Computed values

Formula & Space group & System & Theory & Remark & Result \\
\hline
bare W(110) surface & - & ordered monolayer of the amine C18H39N (R-NH2 → RNH2*, R = octadecyl), 2-molecule cell, 4.04 molecules/nm² & r²SCAN+rVV10 on rev-vdW-DF2 geometries & not checked against measurements & ΔE$_{rxn}$ per molecule (vs uncoated surface + gas, negative if favourable) -2.74 eV; work function of the surface without the monolayer 5.02 eV \\
Y-substituted wurtzite AlN (8.33% of all cation sites) with neighboring c-plane cation layers filled one by one & - & Al$_{44}$Y$_{4}$N$_{48}$ supercell, zero stress & HSE06 & the same calculation in r2SCAN+rVV10 missed its lab check & ε$_{∞}$ perpendicular to c 4.40; out-of-plane optical dielectric constant (parallel to c) 4.49 \\
amorphous HfO$_{2}$ surface with an OH density of 6.7 nm⁻² & - & reaction [CH3O3S]* + Hf(NMe2)4 → NMe2* + [CH3O3S]Hf(NMe2)3* (Hf(NMe2)4 = tetrakis(dimethylamido)hafnium) at a full inhibitor layer of methanesulfonic acid (bound by MeSO3H + OH* → CH3SO3* + H2O; 4.2 per nm²), 1.19 nm² supercell, gas pressure 10 Pa & transition-state theory on ωB97M-V//r²SCAN+rVV10 & not checked against measurements; from a constrained structure, not a true saddle; one patch of a glass that a learned potential made; the constraint may raise the top; with estimated vibrations & log10(k/s⁻¹) from the adsorbed state at 250 °C -5.3 \\
Ga dangling bond (backed by two As and one O) with added H near the interface of Al2O3 on Ga-terminated GaAs(001) & - & d = 0.7 Å into GaAs, measured from interface 1 (Al$_{2}$O$_{3}$ on the upper, cation-terminated (001) face of GaAs) & r2SCAN & one site in one model; a lower structure may be missing; not checked against measurements & defect passivation energy with a reservoir of H$_{2}$ molecules and a mid-gap Fermi level in GaAs (negative for an exothermic reaction) -0.50 eV \\
ZnGaInO$_{4}$ & P2/m, #10 & vacancy-N pair (VO–NO), in the cation-ordered cell, at one O site with 2 Ga and 2 Zn nearest neighbours (average bond 2.03 Å) and another O site with 3 In and 1 Zn nearest neighbours (average bond 2.12 Å), spin moment 0 μB for charge +3 and 1 μB for charge +2 & HSE06 & one charge is never the lowest (negative U); a lower electronic state was found; the pair isn't bound at some charges; an unsure charge correction; such values missed their lab check & ΔE$_{rel}$ at q = +3, initial geometry q = +2 2.06 eV \\
baddeleyite (ZrO$_{2}$) & - & La at the Zr position (LaZr), charge +1, spin 1, about C1 symmetry, nucleus: Zr with 7 O at 2.01 to 2.35 Å, 2.13 Å from the atom with the most spin & HSE06 & a lower, rearranged state exists; the isotropic part is numerically unsure by about 3 MHz; the isotropic part lacks core polarization & a$_{iso}$(⁹¹Zr) 7.62 MHz \\
missing oxygen atom in amorphous In-Ga oxide with an In-to-Ga atomic ratio of 1:1 & - & 180-atom supercell, sample 5 & HISS + transition-state theory with r²SCAN prefactors & a learned potential made the glass; not checked against measurements & diffusion activation energy of the defect (charge state +2, 100–400 °C) 0.95 eV; log10 of the pre-exponential factor of the diffusion coefficient in cm²/s, q = +2, from 100 to 400 °C -2.3 \\
the aqueous equilibrium [Cu(H2O)6]²⁺ + H2P2O7²⁻ ⇌ [Cu(H2P2O7)(H2O)5] + H2O & - & ligand, in any protonation state: pyrophosphate & r²SCAN-D4/SMD//B3LYP-D4 with no outer waters & the same calculation in ωB97M-V/SMD missed its lab check; the method's mean absolute error on like measurements is 8.8 log units & log K for binding at 25 °C 13.9 \\
ScAl$_{3}$ & Pm-3m, #221 & Ti_Al at the (111) SISF, 1/3[-1-12] translation across the fault plane & RPBE on r²SCAN geometries & not checked against measurements & ΔE$_{seg}$ (site adjacent to the fault plane, nearest position, negative = segregation favored) -0.154 eV \\
the second intermediate in the aqueous cleavage of the Si-N bond of Si(NH2)3-N(SiH3)2 (a cluster model of silicon nitride) by water & - & 3 further explicit waters, in pure water, associative path; at this point: adduct & B3LYP-D4/C-PCM & - & internuclear distance of the scissile Si–N bond to the leaving group 2.019 Å; interatomic distance between Si and O in the new bond 1.670 Å; bond angle between the newly attached and departing groups 91 degrees \\
amorphous InGaO_x (In/Ga = 3/1) & - & O atom (bonded to 2 In and 1 Ga; to 3 In and 1 Ga without the defect; 2.78 Å from the defect) at interstitial H (charge -1; as H on metal; nearest metals In at 1.8 Å, In at 2.0 Å, Ga at 3.3 Å, Ga at 3.4 Å and Ga at 3.5 Å) & HSE06 on r²SCAN geometries & such values missed their lab check; a learned potential made the glass; usually not the lowest form at this charge; includes a lasting rearrangement of the glass & oxygen-17 quadrupolar coupling C_Q -4.15 MHz \\
second intermediate species formed when an aqueous HF$_{2}$⁻ ion breaks the silicon–germanium bond of the SiGe model compound SiF$_{3}$-GeH$_{3}$ & - & 3 further explicit waters, etchant at 1 mol/L, associative path; at this point: adduct & B3LYP-D4/C-PCM & - & internuclear distance of the scissile Si–Ge bond to the leaving group 2.452 Å \\
dissociation of adsorbed CH$_{3}$NC(CH$_{3}$)O into adsorbed CH$_{3}$C(O)NCH$_{2}$ and H on Ru(10-15) & - & - & harmonic transition-state theory on RPBE//rev-vdW-DF2 & - & log10 k$_{fwd}$ (s⁻¹) at 200 °C 3.8; log10 k$_{fwd}$ (s⁻¹) at 300 °C 5.3; log10 k$_{fwd}$ (s⁻¹) at 400 °C 6.4; lg(k$_{rev}$/s⁻¹) at 300 °C, site-normalised, unit coverages 4.9 \\
reaction Ti(C6H6)2* → Ti(cyclo[CCHCHCHCHCH])(C6H6)* + H* on Si-terminated TiSi(210) (axes b < c < a) & - & - & r²SCAN+rVV10//rev-vdW-DF2 & this method puts whole depositions too far uphill & energy of reaction with all species adsorbed separately -0.58 eV \\
4H-SiC & P6$_{3}$mc, #186 & Ru in an interstitial position (Ru$_\text{i}$), 4H polytype, charge -2, atom: Ru with 4 C at 2.09 to 2.11 Å and 6 Si at 2.26 to 2.28 Å, part of the defect & r²SCAN ΔSCF & such values missed their lab check, which had only other elements & Ru 3d core-level binding energy shift relative to substitutional Ru on the Si site in charge state 0 -2.73 eV; initial-state contribution to the Ru 3d core-level shift relative to substitutional Ru on the Si site in charge state 0 -2.47 eV; core-hole screening contribution to the Ru 3d binding-energy shift with respect to substitutional Ru_Si with charge 0 -0.26 eV \\
gas-phase dissociative electron attachment e⁻ + GeH2(NHMe2) → GeH(NHMe2)⁻ (as loosely held pieces) + H & - & - & CCSD(T)//ωB97X-D3(BJ) & not checked against measurements & thermochemical threshold at 0 K 2.68 eV \\